First-principles data

We ran optB86b-vdW on ZnBeSi<sub>2</sub>N<sub>4</sub> (I-4, No. 82) and found that its volume per atom is 9 Å³ per atom.
We ran r2SCAN+rVV10, against HSE06's band edges on N<sub>O</sub> in Ag<sub>2</sub>Zn(CO<sub>3</sub>)<sub>2</sub> (R-3, No. 148) and found that its depth ΔE of the deepest defect level from the closer of E<sub>c</sub> and E<sub>v</sub> is 1.05 eV, its donor ionization energy ΔE<sub>D</sub> from the conduction band edge is 2.36 eV, its acceptor level above the VBM is 2.13 eV, its classical barrier for nonradiative carrier capture is 0.80 eV and its E<sub>peak</sub> of the acceptor emission is 1.46 eV.
When Zr<sub>2</sub>SiAs<sub>3</sub> (P-4m2, No. 115) is calculated with PBEsol, the net magnetic moment μ is 0.0 Bohr magnetons per atom.
We ran RPBE on the (02-21) surface of Li3Cu7P4 (R3m) (slab: large) and found that its adsorption energy of atomic hydrogen at the GGA-RPBE level is 0.062 eV.
We ran r2SCAN on a dilute Al solute in C40 NbSi2 (P6222) and found that its enthalpy of solution of Al is -0.14 eV, its ΔH<sub>sol</sub>(Al) at saturation is 0.17 eV and its change in supercell volume due to one Al atom is 2.9 Å^3.
We ran r2SCAN on NaGeN (P63mc) and found that its B<sub>0</sub> is 80 GPa.
We ran optB86b-vdW on NbSe5 (Cmcm) and found that its mass per unit volume is 5.45 g/cm³, its energy relative to competing phases is 47 meV/atom and its electronic DOS g(E<sub>F</sub>) is 0.27 per eV per atom.
When Zn<sub>2</sub>BeO<sub>3</sub> (Imm2, No. 44) is calculated with r2SCAN, the net magnetic moment μ is 0.0 Bohr magnetons per atom.